Crystal & Space group & System & Theory & Remark & Result \\
\hline
decomposition of HCOOH* to HCOO* + H* over Mo(110) in the presence of coadsorbed cyclopentadienyl (Cp) at 2.3 nm⁻² & - & 1.75 nm² cell & RPBE//rev-vdW-DF2 & - & forward activation barrier from the adsorbed reactant 0.53 eV; reverse activation energy relative to the separately adsorbed products 1.72 eV \\
cluster of 2 copper atoms on the (101) face of α-cristobalite SiO2 bearing 4.9 NH2 groups per square nanometer & - & unreacted with the surface & rev-vdW-DF2 & the same calculation in r2SCAN+rVV10 missed its lab check; may include a change of the surface itself; the surface is metastable, as it has a lower form & energy of the heaped or upright form less the flat-lying form 0.11 eV \\
H_i in a-In-Ga-Zn-O (In:Ga:Zn = 1:3:2) & - & 168-atom sample no. 5 & HSE06 (relaxed in HSE06) + transition-state theory with r2SCAN prefactors & a learned potential made the glass; the activation energy is too high, to judge by measurements & base-10 logarithm of the defect diffusivity in cm²/s at 100 °C in the +1 charge state -20.6; base-10 logarithm of the defect diffusivity in cm²/s at 200 °C in the +1 charge state -16.5; base-10 logarithm of the defect diffusivity in cm²/s at 300 °C in the +1 charge state -13.8; base-10 logarithm of the defect diffusivity in cm²/s at 400 °C in the +1 charge state -12.0 \\
O at the (11-23)[1-100] symmetric tilt grain boundary in hcp Ru & - & interstitial, 1.21 solute atoms per nm² & PBEsol + Landauer transport & the same calculation in r2SCAN missed its lab check on pure metals' clean boundaries; may not be converged & solute-induced increase in specific grain boundary resistance -0.030 fΩ m²; AR 0.618 fΩ m²; R̄ 51.7 %; area-normalized Landauer conductance 0.8364 ×10¹⁵ S/m² \\
amorphous Si2N2O substrate exposing 1.7 NH2, 3.4 OH and 3.4 NH sites per square nanometer & - & reaction O-H* + Ge2H6 → O-GeH3* + GeH4, 1.18 nm² cell & ωB97M-V//r2SCAN+rVV10 with a CCSD(T) cluster correction & not checked against measurements; its edge-sharing tetrahedra may be unusually reactive; one patch of a glass that a learned potential made; the slab has a lower form & ΔE_rxn (separated reactants → adsorbed products) -0.40 eV; overall reaction energy, separated reactants to separated products -0.08 eV; ΔE_des (gaseous product) 0.32 eV \\
monoclinic HfO2(010) between TiN(001) electrodes & - & O atom (bonded to 3 Hf at 2.08 to 2.12 Å; 3.1 Å from the defect's centre; 4.3 Å into the monoclinic HfO2(010) from the electrode's outer plane) at N on O's site (4.3 Å into the monoclinic HfO2(010) from the electrode's outer plane) in a stack & PBEsol ΔSCF on r2SCAN geometries & atoms' shifts narrowly missed their lab check; one small model of the interface; the stack has a lower, rebuilt form; includes a wider rearrangement of the stack; the shift's zero is unsure by a few tenths of an eV & oxygen 1s core-electron binding energy relative to its average between 3 and 5.5 Å from the metal in defect-free monoclinic HfO2(010) 0.34 eV; initial-state component of the O 1s CLS vs. the mean line in pristine m-HfO2(010) at 3–5.5 Å from the metal 0.40 eV; core-hole screening contribution to the O 1s BE shift, referenced to the average over sites 3–5.5 Å from the metal in defect-free m-HfO2(010) -0.06 eV \\
bilayer of H-WSTe (S-W-Te from the bottom) on MoSe2 sliding from AbA BaB to AbA CbC stacking & - & sites lettered from the bottom, anions in capitals, strained to a common lattice & HSE06-D3(BJ) on r2SCAN+rVV10 geometries & not checked against measurements & change in electrostatic potential difference across the slab (vacuum above minus vacuum below) -24.3 mV; reversible 2D polarisation P⊥ (half the absolute change in perpendicular dipole moment per unit area) 0.108 pC/m \\
orthorhombic titanium disilicide & Fddd, #70 & V_Ti–V_Si complex, with a the shortest axis and c the longest & RPBE & not checked against measurements & binding energy Eb (Si vacancy and Ti vacancy, positive if bound) 0.48 eV \\